[DFT-LDA] layered hexagonal (held flat) Al0.67Sc0.33N with Ga on 16.7% of the cation sites, stress-free, one quasi-random Al24Sc16Ga8N48 cell (remark: the same calculation in HSE06 missed its lab check): calculated E_gap (counting any defect levels) = 1.6 eV
[r2SCAN meta-GGA] Pca2₁ ZrO₂ with 6.25% In on cation sites, compensated by vacancies on 1.56% of O sites, (111) growth plane, 0% biaxial strain, disorder represented by a single quasi-random Zr₃₀In₂O₆₃ supercell (remark: not checked against measurements): calculated E_gap (counting any defect levels) = 3.9 eV
[r2SCAN+rVV10] monoclinic (P21/c) ZrO₂ with Ta on 3.12% of cation sites and N on 1.56% of anion sites, fully relaxed Zr₃₁TaO₆₃N supercell, one special quasi-random structure (remark: not checked against measurements): calculated E_gap (counting any defect levels) = 3.8 eV
[HSE06 on r2SCAN+rVV10 geometries] single-layer GaSe covered by an antiparallel SnS₂ monolayer in the AbbA BaC arrangement, stacking listed bottom to top, anions in uppercase, layers strained to a common in-plane lattice constant (remark: not checked against measurements): calculated E_gap = 1.3 eV
[r2SCAN meta-GGA] polar orthorhombic (Pca21) ZrO2 with Gd on 12.5% of the cation sites and compensating vacancies on 3.12% of the O sites, (001) film at 0% biaxial strain, one quasi-random Zr28Gd4O62 cell (remark: not checked against measurements; a more distorted form of the stress-free polar phase is lower; 4f levels left out): calculated E_gap (counting any defect levels) = 4.0 eV
[HSE06 on r2SCAN+rVV10 geometries] ZrO₂:Y,Ti (P21/c monoclinic), Y on 6.25% and Ti on 3.12% of cation sites, compensating vacancies on 1.56% of O sites, fully relaxed Zr₂₉Y₂TiO₆₃ supercell, one special quasi-random structure (remark: not checked against measurements): calculated E_gap (counting any defect levels) = 4.4 eV
[HSE06 on r2SCAN+rVV10 geometries] NaTaO₃ (perovskite), biaxially strained (001) film, ε = 0%, Pnma structure (remark: not checked against measurements): calculated E_gap = 4.3 eV
[DFT-LDA] tetragonal (P42/nmc) Hf0.5Zr0.5O2 with Sc on 6.25% of the cation sites and Ta on 6.25% of the cation sites, stress-free, one quasi-random Hf14Zr14Sc2Ta2O64 cell (remark: not checked against measurements): calculated E_gap (counting any defect levels) = 3.8 eV
[HSE06 on r2SCAN+rVV10 geometries] Pca2₁ ZrO₂ with 3.12% Mg on cation sites, compensated by vacancies on 1.56% of O sites, zero stress, one Zr₃₁MgO₆₃ SQS supercell, best unconstrained minimum-energy path found for switching 32 f.u.: calculated E_gap (at the transition state) = 5.5 eV
[HSE06 on r2SCAN+rVV10 geometries] (Bi, Ta) co-doped anatase TiO₂ (1 Bi_Ti + 1 Ta_Ti in 8 f.u.), relaxed to zero stress, lowest-energy configuration sampled, SG P1 (remark: not checked against measurements): calculated E_gap = 2.8 eV
[HSE06 on r2SCAN+rVV10 geometries] barium-doped HfO₂, monoclinic P21/c polymorph, 3.12% cation-site substitution, 1.56% of O sites vacant as compensation, film constrained in plane to the (001) net of the polar phase, biaxially strained by +2%, own lowest-energy orientation, alloy modeled by one Hf₃₁BaO₆₃ SQS (remark: not checked against measurements): calculated E_gap (counting any defect levels) = 5.6 eV
[DFT-LDA] wurtzite-type GaN with magnesium substituted on 4.17% and tantalum on 2.08% of the cation sites, fully relaxed Ga₄₅Mg₂TaN₄₈ supercell, one special quasi-random structure (remark: the same calculation in HSE06 missed its lab check): calculated E_gap (counting any defect levels) = 2.1 eV
[HSE06 on r2SCAN+rVV10 geometries] Hf₀.₅Zr₀.₅O₂ + 6.25 at.% Ge (cation basis), orthorhombic Pbca, antipolar, film constrained in plane to the (111) net of the polar phase, biaxially strained by 0%, own lowest-energy orientation, alloy modeled by one Hf₁₅Zr₁₅Ge₂O₆₄ SQS (remark: not checked against measurements): calculated E_gap (counting any defect levels) = 5.1 eV
[HSE06 hybrid DFT] wurtzite Al0.67Sc0.33N with Hf on 12.5% of the cation sites and compensating vacancies on 4.17% of the cation sites, stress-free, one quasi-random Al24Sc16Hf6N48 cell (remark: this method missed its lab check): calculated E_gap (counting any defect levels) = 3.4 eV
[DD-PBE0 on r2SCAN+rVV10 geometries] anatase TiO2 with 1 Ca for Ti and 2 F for O in 16 formula units, lowest arrangement found, stress-free, space group P-4m2 (remark: not checked against measurements): calculated E_gap = 3.7 eV
[HSE06 on r2SCAN+rVV10 geometries] polar orthorhombic (Pca21) Hf0.5Zr0.5O2 with Si on 6.25% of the cation sites, clamped to the polar phase's (001) plane at +1% biaxial strain, in its own lowest orientation, one quasi-random Hf15Zr15Si2O64 cell (remark: not checked against measurements): calculated E_gap (counting any defect levels) = 5.7 eV